First-principles data

crystal, space group, method, calculated E_gap [eV], experiment
InS, Pnma, an optimally tuned hybrid with spin-orbit coupling, 2.56, "InS (β, orthorhombic, Pnnm): band gap 2.07 eV (indirect)"
AlSe₃Y, Pm, r2SCAN+rVV10, 2.00, -
As₃CsMn₄, P4/mmm, HSE06, 1.16, -
Na2ZnTe2, C2/m, r2SCAN+rVV10, 2.21, -
Ag₂BaSe₂, P3̄m1, r2SCAN+rVV10, 1.08, -
B₃KNa₂O₆, C2/c, HSE06, 5.96, -
GeI₂La₂, R3̄m, HSE06, 0.65, -
BiRhY, F4̄3m, PBE, 0.00, -
zincblende SZn, -, HSE06, 3.38, band gap 3.6 eV (sphalerite)
GaRuY₄, P2₁/m, r2SCAN, 0.00, -
Br₉Cs₃Sn₂, P3̄m1, HSE06, 1.07, -
ordered In₁.₅Al₀.₅Se₂.₅S₀.₅, P3₁, r2SCAN+rVV10, 1.90, -
As₂Be, C222₁, HSE06, 1.56, -
Al₂InN₃, Cmc2₁, r2SCAN+rVV10, 2.75, -
Al₅CuMo₂, P4̄m2, r2SCAN, 0.00, -
KLiO₂Zn, C2/m, DD-r2SCANH with spin-orbit coupling, 5.15, -